DFT results

mBEEF predicts that HfPd<sub>6</sub>Sn [P4/mmm] has a theoretical band gap of 0.0 eV.